- tetragonal Hg4BeIn2Te8 (space group I-4m2, tetragonal): AMSET without the carriers' screening of phonons (r²SCAN's bands fitted to HSE06's, with spin-orbit coupling) POP share of the total electron scattering rate at room temperature (pure crystal) 99 %, AMSET n-type PF_best/PF_worst at room temperature and the optimal doping for the best axis 1.4, n-type PF_max at room temperature (AMSET, best axis) 2.8 μW/(cm K²), n-type electrical conductivity from AMSET at a carrier density of 10¹⁹ cm⁻³ and T = 300 K 354 S/cm, AMSET-calculated mobility at room temperature for an electron concentration of 10¹⁹ cm⁻³ 221 cm² V⁻¹ s⁻¹
- orthorhombic Cd4Se3S (space group Pmn2_1, orthorhombic): AMSET without the carriers' screening of phonons (r²SCAN's bands fitted to HSE06's, with spin-orbit coupling) POP share of the total electron scattering rate at room temperature (pure crystal) 94 %, AMSET n-type PF_best/PF_worst at room temperature and the optimal doping for the best axis 1.1, n-type PF_max at room temperature (AMSET, best axis) 2.6 μW/(cm K²), n-type electrical conductivity from AMSET at a carrier density of 10¹⁹ cm⁻³ and T = 300 K 296 S/cm, AMSET-calculated mobility at room temperature for an electron concentration of 10¹⁹ cm⁻³ 185 cm² V⁻¹ s⁻¹
- Ga2SiTe (space group I-42d): AMSET without the carriers' screening of phonons (r²SCAN's bands fitted to HSE06's, with spin-orbit coupling) POP share of the total electron scattering rate at room temperature (pure crystal) 85 %, AMSET n-type PF_best/PF_worst at room temperature and the optimal doping for the best axis 1.2, n-type PF_max at room temperature (AMSET, best axis) 61.9 μW/(cm K²), n-type electrical conductivity from AMSET at a carrier density of 10¹⁹ cm⁻³ and T = 300 K 221 S/cm, AMSET-calculated mobility at room temperature for an electron concentration of 10¹⁹ cm⁻³ 138 cm² V⁻¹ s⁻¹
- stannite Ag2ZnSnS4: AMSET without the carriers' screening of phonons (r²SCAN's bands fitted to HSE06's, with spin-orbit coupling) POP share of the total electron scattering rate at room temperature (pure crystal) 89 %, AMSET n-type PF_best/PF_worst at room temperature and the optimal doping for the best axis 1.2, n-type PF_max at room temperature (AMSET, best axis) 3.6 μW/(cm K²), n-type electrical conductivity from AMSET at a carrier density of 10¹⁹ cm⁻³ and T = 300 K 251 S/cm, AMSET-calculated mobility at room temperature for an electron concentration of 10¹⁹ cm⁻³ 157 cm² V⁻¹ s⁻¹
- rhombohedral Sb2SeS2 (space group R-3m, rhombohedral): AMSET without the carriers' screening of phonons (r²SCAN's bands fitted to HSE06's, with spin-orbit coupling) POP share of the total electron scattering rate at room temperature (pure crystal) 96 %, AMSET n-type PF_best/PF_worst at room temperature and the optimal doping for the best axis 38.1, n-type PF_max at room temperature (AMSET, best axis) 6.1 μW/(cm K²), n-type electrical conductivity from AMSET at a carrier density of 10¹⁹ cm⁻³ and T = 300 K 194 S/cm, AMSET-calculated mobility at room temperature for an electron concentration of 10¹⁹ cm⁻³ 121 cm² V⁻¹ s⁻¹
- Bi2ScSe4Cl (space group C2/m): AMSET without the carriers' screening of phonons (r²SCAN's bands fitted to HSE06's, with spin-orbit coupling) POP share of the total electron scattering rate at room temperature (pure crystal) 99 %, AMSET n-type PF_best/PF_worst at room temperature and the optimal doping for the best axis 2.9, n-type PF_max at room temperature (AMSET, best axis) 2.7 μW/(cm K²), n-type electrical conductivity from AMSET at a carrier density of 10¹⁹ cm⁻³ and T = 300 K 64 S/cm, AMSET-calculated mobility at room temperature for an electron concentration of 10¹⁹ cm⁻³ 40 cm² V⁻¹ s⁻¹
- monoclinic Cu2ZnSiTe2S2 (space group C2, monoclinic): AMSET without the carriers' screening of phonons (r²SCAN's bands fitted to HSE06's, with spin-orbit coupling) POP share of the total electron scattering rate at room temperature (pure crystal) 91 %, AMSET n-type PF_best/PF_worst at room temperature and the optimal doping for the best axis 1.1, n-type PF_max at room temperature (AMSET, best axis) 12.1 μW/(cm K²), n-type electrical conductivity from AMSET at a carrier density of 10¹⁹ cm⁻³ and T = 300 K 302 S/cm, AMSET-calculated mobility at room temperature for an electron concentration of 10¹⁹ cm⁻³ 189 cm² V⁻¹ s⁻¹
- ZnBeTe2 (space group P-4m2): AMSET without the carriers' screening of phonons (r²SCAN's bands fitted to HSE06's, with spin-orbit coupling) POP share of the total electron scattering rate at room temperature (pure crystal) 96 %, AMSET n-type PF_best/PF_worst at room temperature and the optimal doping for the best axis 1.4, n-type PF_max at room temperature (AMSET, best axis) 4.7 μW/(cm K²), n-type electrical conductivity from AMSET at a carrier density of 10¹⁹ cm⁻³ and T = 300 K 142 S/cm, AMSET-calculated mobility at room temperature for an electron concentration of 10¹⁹ cm⁻³ 89 cm² V⁻¹ s⁻¹
- monoclinic Bi2ScS4Cl (space group C2/m, monoclinic): AMSET without the carriers' screening of phonons (r²SCAN's bands fitted to HSE06's, with spin-orbit coupling) POP share of the total electron scattering rate at room temperature (pure crystal) 99 %, AMSET n-type PF_best/PF_worst at room temperature and the optimal doping for the best axis 2.4, n-type PF_max at room temperature (AMSET, best axis) 2.6 μW/(cm K²), n-type electrical conductivity from AMSET at a carrier density of 10¹⁹ cm⁻³ and T = 300 K 63 S/cm, AMSET-calculated mobility at room temperature for an electron concentration of 10¹⁹ cm⁻³ 39 cm² V⁻¹ s⁻¹
- Sr2BiScO6 (space group P21/c): AMSET without the carriers' screening of phonons (r²SCAN's bands fitted to HSE06's, with spin-orbit coupling) POP share of the total electron scattering rate at room temperature (pure crystal) 96 %, AMSET n-type PF_best/PF_worst at room temperature and the optimal doping for the best axis 1.0, n-type PF_max at room temperature (AMSET, best axis) 2.9 μW/(cm K²), n-type electrical conductivity from AMSET at a carrier density of 10¹⁹ cm⁻³ and T = 300 K 39 S/cm, AMSET-calculated mobility at room temperature for an electron concentration of 10¹⁹ cm⁻³ 25 cm² V⁻¹ s⁻¹
- monoclinic OsSbTe (space group P2_1/c, monoclinic): AMSET without the carriers' screening of phonons (r²SCAN's bands fitted to HSE06's, with spin-orbit coupling) POP share of the total electron scattering rate at room temperature (pure crystal) 76 %, AMSET n-type PF_best/PF_worst at room temperature and the optimal doping for the best axis 1.9, n-type PF_max at room temperature (AMSET, best axis) 23.9 μW/(cm K²), n-type electrical conductivity from AMSET at a carrier density of 10¹⁹ cm⁻³ and T = 300 K 34 S/cm, AMSET-calculated mobility at room temperature for an electron concentration of 10¹⁹ cm⁻³ 21 cm² V⁻¹ s⁻¹
- Ag2ZnSiTe4 (space group I-42m): AMSET without the carriers' screening of phonons (r²SCAN's bands fitted to HSE06's, with spin-orbit coupling) POP share of the total electron scattering rate at room temperature (pure crystal) 95 %, AMSET n-type PF_best/PF_worst at room temperature and the optimal doping for the best axis 1.3, n-type PF_max at room temperature (AMSET, best axis) 9.2 μW/(cm K²), n-type electrical conductivity from AMSET at a carrier density of 10¹⁹ cm⁻³ and T = 300 K 506 S/cm, AMSET-calculated mobility at room temperature for an electron concentration of 10¹⁹ cm⁻³ 316 cm² V⁻¹ s⁻¹